First-principles data

* Hf₂Si₂O₅N₂ (amorphous), reaction Hf-O + HBr → Hf-Br + H-O of one molecule with one Hf-O bond, selected typical bond: 1.97 Å, target Hf coordination: 4 O and 2 N, leaving O coordination: 2 Hf, bond angle at that O: 132°, reported for the reaction's final state: r2SCAN+rVV10 (remark: a learned potential made the glass; other bonds change too; the molecule falls apart with no barrier; the attacked bond doesn't fully break) q_Bader(attacked Hf) 2.56 e, Bader charge on the leaving O atom -1.32 e, QTAIM charge of the molecule's Br atom -0.59 e, Bader charge q(H) of the transferred atom 0.66 e
* monoclinic HfO₂ [P2₁/c, monoclinic], indium–lanthanum defect pair (In_{Hf}–La_{Hf}), charge -1, spin 1/2, about C1 symmetry, nucleus: O with 3 Hf at 2.05 to 2.13 Å, 2.74 Å from the atom with the most spin: HSE (remark: this charge is never the stable one) local p-channel spin population (PAW-sphere projection) 0.016 electrons
* alpha-quartz SiO₂ [P3₂21, trigonal], zirconium–sodium defect pair (Zr_{Si}–Naᵢ), charge 0, spin 1/2, about C1 symmetry, nucleus: Zr with 4 O at 1.97 to 2.06 Å, part of the defect and with the most spin: PBEsol on HSE06 geometries (remark: hardly checked against measurements for such a metal; this charge is never the stable one; the orbital term is left out, and may be large; the isotropic part lacks core polarization) b(⁹¹Zr) (axial hf coupling, A∥ = a + 2b) 11.8 MHz
* N substituting for O near the a-HfO₂/a-InGa₃Zn₂O₈ interface, a-InGa₃Zn₂O₈ side, 1.5 Å from interface 1, local coordination 2 Ga + 1 Hf: HSE (remark: one site in one model; this method missed its lab check) one third of the trace of the 14N hyperfine tensor A, atom with the most spin, charge state +3 14.6 MHz
* the gas-phase ion-pair formation e⁻ + Co(tBu-dad)2 → Co(tBu-dad)⁺ + tBu-dad⁻ + e⁻, tBu-dad: 1,4-di-tert-butyl-1,4-diazabutadiene: ωB97M-V//ωB97X-D3(BJ) (remark: not checked against measurements; spin-contaminated) thermochemical threshold at 0 K 8.44 eV
* S adatom on bare NiAl(110): rev-vdW-DF2 (remark: the same calculation in r2SCAN+rVV10 missed its lab check on barriers) E_a for hopping along the fast-diffusion direction 0.538 eV
* VN [P6̄m2, hexagonal], Cl trapped at a vacancy of V, Cl coordination: 6 N + 3 V, vacancy E_f included, Cl ref.: HCl with H₂ evolved, V ref.: pure element: r2SCAN+rVV10 on rescaled r2SCAN geometries (remark: not checked against measurements) energy of solution ΔE_sol (ZPE not included) 10.52 eV, solution energy with zero-point vibrational energy (ZPVE) evaluated at the r2SCAN level 10.52 eV
* P21/c monoclinic phase of HfO₂ with Tb dopants at 18.8% of cation sites and charge-neutralizing O vacancies at 4.69% of sites, fully relaxed, single Hf₂₆Tb₆O₆₁ SQS: r2SCAN+rVV10 ρ 9.619 g/cm^3, effective polar vibrational mode frequency 331 cm^-1